Computed values

compound & space group & case & method & remark & effective mass of electrons [m_e] \\
\hline
Cs$_{2}$N$_{3}$I & P4/mbm & on the lattice of Cs2N3Br & DFT (r2SCAN) & - & 0.60 \\
ordered Ba$_{0.5}$Sr$_{0.5}$Cl$_{2}$ & P4/mmm & +0.8% biaxial strain in the (110) plane & hybrid DFT (HSE06) & - & 0.47 \\
Ba5P2OSe & P4/mmm & - & DFT (LDA) & - & 0.28 \\
C$_{4}$H$_{2}$N$_{4}$S$_{4}$ & C2/c & at 1.5 GPa & r2SCAN+D3(BJ)-ATM & - & 2.68 \\
Ba$_{3}$Sc$_{4}$O$_{9}$ & R3 & on the lattice of Sr3Sc4O9 & HLE16 & - & 0.99 \\
CdZn7S6Se2 & P3m1 & - & DFT-PBEsol & - & 0.15 \\
Mg2HfZrN4 & P2/m & - & DFT-PBEsol & doubtful & 0.33 \\
C$_{5}$FeO$_{5}$ & C2/c & at 2 GPa & DFT (LDA) & - & 4.35 \\